Simulation summary

Task: estimate the rev-vdW-DF2 result for SiHI2 adsorbed on an IrSi(011) slab (axes b < a < c), Si-terminated and precovered with 5.1 F per nm² (surface cell area 1.57 nm²) (remark: this method missed its lab check on clean surfaces).
Answer: formation energy (against HI(g), SiH4(g) and H2(g)) -3.38 eV

Task: estimate the RPBE-D3//r2SCAN+rVV10 result for SiHCl3 adsorbed on the clean GaN(10-10) surface (not dissociated, surface concentration 1.01E14 cm-2) (remark: not checked against measurements; at best metastable, as a reacted form is lower in r2SCAN+rVV10).
Answer: adsorption energy (negative if bound) -0.58 eV

Task: estimate the r2SCAN+rVV10//rev-vdW-DF2 result for MoO2Cl2 on Si-terminated tetragonal MoSi2(112) in the presence of preadsorbed iodine (5.6 × 10¹⁴ atoms/cm²) (surface cell area 1.24 nm²) (remark: the same calculation in rev-vdW-DF2 missed its lab check on clean surfaces; the surface itself rearranges; the layer rearranges into a higher form than its reference, and a lower one may exist; an adsorbed state may be short-lived; the search may have missed a lower arrangement of the layer).
Answer: change in adsorption energy from the clean surface (positive if weaker) 1.11 eV

Task: estimate the HSE06-D3//r2SCAN+rVV10 result for MoO2Cl2 on the SrO-terminated, hydroxylated tetragonal SrTiO3(001) surface (3.3 nm⁻² OH bridging two Sr atoms, 3.3 nm⁻² lattice OH) (coverage 0.83 per nm², reacted: split into MoO2Cl (on O and Sr) and Cl (on Sr), 1 Mo-Cl bond opened) (remark: not checked against measurements; the real surface's reconstruction is left out; the surface is metastable, as it has a lower form; other products may be lower).
Answer: reactive adsorption energy from the gas (negative if exothermic) -3.55 eV

Q: What does LAK on r2SCAN geometries give for an O atom (bonded to 2 Ga and 1 Zn; 2.58 Å from the defect) at an O vacancy holding two H (charge +2; as one H on metal and a hydroxyl; the missing O was bonded to 3 Ga; nearest metals Ga at 1.8 Å, Ga at 2.0 Å, Ga at 2.2 Å, Ga at 3.1 Å and Zn at 3.6 Å) in a-Ga-Zn-O (cation ratio Ga:Zn = 5:1) (remark: such values missed their lab check; a learned potential made the glass)?
A: The quadrupole coupling C_Q of ¹⁷O is 4.90 MHz.

Q: What does DFT-HSE06 give for Pt on Si's site next to Te on Si's site in diamond cubic Si (Fd-3m) (charge +1, spin 1/2, about Cs symmetry, nucleus: Te with 3 Si at 2.57 Å and 1 Pt at 2.59 Å, part of the defect, 2.59 Å from the atom with the most spin) (remark: rough, as it's sensitive to the k-mesh; the isotropic part lacks core polarization; in a test radical the isotropic part was over 25% off the all-electron value)?
A: The isotropic ¹²⁵Te hyperfine coupling a is 112 MHz and the axial ¹²⁵Te hyperfine coupling b (A∥ = a + 2b) is 6.48 MHz.

Task: estimate the ωB97M-V//ωB97X-D3(BJ) result for the precursor complex for gas-phase protolysis, Ti(CH3CH(CH3)O)4 + N2H4 → Ti(CH3CH(CH3)O)3(NH2NH) + CH3CH(CH3)OH (spin multiplicity 1) (remark: not checked against measurements).
Answer: enthalpy at 298 K relative to the separated reactants -58.1 kJ/mol

Task: estimate the RPBE on rescaled r2SCAN geometries result for one sulfur atom introduced into the amorphous Ta4N5 structure (mean over sampled cells, zero-point vibrations neglected) (remark: not checked against measurements; leaves out a cell with no converged saddle; for H in metallic glasses such barriers are mostly above the measured ones; a learned potential made the glass).
Answer: activation energy of permeation (per atom, from triplet S2 gas) 2.75 eV